DFT results

When copper cadmium zinc oxide (Cu$_{2}$CdZn$_{2}$O$_{5}$) (R3m, No. 160) is calculated with MACE-MPA-0 (machine-learned potential) (remark: without LO-TO splitting), the highest optical phonon frequency at Γ is 484 cm⁻¹.
When ScSbSeTe$_{2}$ (Cm, No. 8) is calculated with PET-OMat-S (machine-learned potential) (remark: without LO-TO splitting), the highest optical phonon frequency at Γ is 240 cm⁻¹.